{"formula": "Sr2ZnPSb", "sg": "Cmc21", "case": "at 4 GPa", "xc": "EV93", "theoretical energy gap [eV]": 0.38}
{"formula": "Bi2Sn3Se6", "sg": "P-31m", "xc": "LAK", "remark": "doubtful: it includes the strain energy of another functional's geometry", "formation energy per atom [eV/atom]": -0.25}
{"formula": "WV6Si", "sg": "Pm-3", "xc": "SevenNet-0 (machine-learned potential)", "remark": "without LO-TO splitting", "ω_max(Γ) [cm^-1]": 252}
{"formula": "Ti2NbSSe5", "sg": "P3m1", "case": "ε_biax = +1% in the (0001) plane", "xc": "HSE", "N(E) within ~0.2 eV of EF [states/eV per atom]": 0.292}
{"formula": "Ga3In3NP4As", "sg": "P1", "case": "ε_biax = -1.5% in the (010) plane", "xc": "GGA-PBEsol", "ΔE vs. the undeformed cell [meV per atom]": 4.463, "average in-plane stress (tensile positive) [GPa]": -2.266}
{"formula": "MoCu3Al6", "sg": "P3m1", "xc": "GGA-PBEsol", "formation energy per atom [eV/atom]": -0.12}
{"formula": "Ge2SnS3", "sg": "Pmmn", "xc": "r²SCAN", "remark": "doubtful", "direction-averaged hole mass mh (harmonic mean) [m_e]": 0.168}
{"formula": "CrRbS2", "sg": "C2/c", "case": "in the RbCrSe2 lattice", "xc": "GGA-PBEsol", "largest local spin magnetic moment μ_spin [μB]": 1.507}
{"formula": "Cr2Ge4SeTe5", "sg": "C2/m", "xc": "GGA-PBEsol", "magnetization M [μB per atom]": 0.67}
{"formula": "NiCu3Zr12", "sg": "I4/mmm", "xc": "MACE-MPA-0 (machine-learned potential)", "softest optical mode frequency at q = 0 (negative if unstable) [cm^-1]": -29.75}
{"formula": "Mg2SnS4", "sg": "Cmc21", "xc": "HSE", "average volume per atom [Å³ per atom]": 20.3}
{"formula": "Ni6PdPt2Co3", "sg": "Pmm2", "xc": "EAM (force field)", "softest optical mode frequency at q = 0 (negative if unstable) [cm^-1]": 72.46}